(001)-oriented Cd₃SSe₂ surface (Immm, orthorhombic), 11.8-Å-thick slab by HSE06 → calculated band gap 0.55 eV